Relaxed structures from a DFT study of the reaction HCHO* → CH2* + O* on Mo(110) precovered with 4.5 N(CH3)2 per nm²

They can include metastable forms and reference structures, such as a clean host or a free molecule. Learned potentials proposed many of the starting structures, and made any amorphous part.

A slab (C10H30Mo64N5), relaxed in rev-vdW-DF2 with the first 32 atoms held:
109
Lattice="10.9074 0 0 -3.6358 10.2836 0 0 0 22.5" pbc="T T F"
Mo 0 0 6
Mo 2.727 0 6
Mo 5.454 0 6
Mo 8.181 0 6
Mo -0.909 2.571 6
Mo 1.818 2.571 6
Mo 4.545 2.571 6
Mo 7.272 2.571 6
Mo -1.818 5.142 6
Mo 0.909 5.142 6
Mo 3.636 5.142 6
Mo 6.363 5.142 6
Mo -2.727 7.713 6
Mo 0 7.713 6
Mo 2.727 7.713 6
Mo 5.454 7.713 6
Mo 0.909 1.285 8.226
Mo 3.636 1.285 8.226
Mo 6.363 1.285 8.226
Mo 9.089 1.285 8.226
Mo 0 3.856 8.226
Mo 2.727 3.856 8.226
Mo 5.454 3.856 8.226
Mo 8.181 3.856 8.226
Mo -0.909 6.427 8.226
Mo 1.818 6.427 8.226
Mo 4.545 6.427 8.226
Mo 7.272 6.427 8.226
Mo -1.818 8.998 8.226
Mo 0.909 8.998 8.226
Mo 3.636 8.998 8.226
Mo 6.363 8.998 8.226
Mo -0.915 2.589 10.447
Mo 1.809 2.575 10.448
Mo 8.161 7.722 10.441
Mo -3.622 10.275 10.437
Mo 4.565 10.273 10.446
Mo 4.521 2.586 10.467
Mo 7.245 2.598 10.481
Mo -1.802 5.133 10.453
Mo 0.922 5.13 10.455
Mo 3.664 5.111 10.482
Mo 6.382 5.124 10.456
Mo -0.016 7.73 10.478
Mo 2.692 7.749 10.483
Mo 5.419 7.742 10.47
Mo 1.854 10.245 10.492
Mo -0.883 10.255 10.471
Mo 0.914 1.309 12.535
Mo 3.662 1.274 12.532
Mo 6.363 1.264 12.54
Mo 9.081 1.304 12.529
Mo -0.892 6.391 12.536
Mo 4.537 6.445 12.531
Mo 7.242 6.433 12.519
Mo 0.02 3.852 12.611
Mo 1.834 6.414 12.552
Mo 8.197 3.814 12.683
Mo 2.723 3.905 12.702
Mo -1.869 9.017 12.654
Mo 6.378 8.968 12.671
Mo 5.473 3.86 12.896
Mo 0.832 9.011 12.931
Mo 3.644 9.011 12.935
N 3.932 3.71 14.507
N 7.049 4.057 14.506
N -0.871 8.823 14.538
N 5.306 9.271 14.525
H 8.957 1.169 14.619
H 7.161 6.223 14.64
N 2.221 8.836 14.605
H 3.939 1.57 14.696
H -0.563 6.685 14.723
H 1.988 6.701 14.795
H 2.137 0.523 14.98
H 4.026 5.76 14.985
H 5.838 0.609 15.081
H 7.041 2.02 15.055
H 5.315 7.249 15.144
C 9.189 0.256 15.218
C 3.77 2.49 15.296
C 7.25 5.296 15.254
C -1.001 7.558 15.268
C 2.209 7.606 15.4
H 10.242 0.338 15.543
C 7.206 3 15.512
C 3.826 4.801 15.479
H -2.059 7.355 15.495
C 5.545 8.242 15.546
C -1.352 9.844 15.486
C 2.198 9.922 15.59
H 2.758 2.443 15.738
H 8.254 5.304 15.716
H 8.228 3.015 15.944
H 2.811 4.844 15.923
H 3.171 7.437 15.906
H 6.604 8.245 15.875
H -2.327 9.537 15.909
H 8.544 0.366 16.113
H 4.512 2.434 16.118
H 6.497 5.42 16.058
H -0.461 7.583 16.235
H 1.434 7.657 16.184
H 1.291 9.868 16.219
H 6.489 3.139 16.346
H 4.549 4.661 16.307
H 3.07 9.861 16.266
H -0.657 9.982 16.339
H 4.926 8.428 16.447
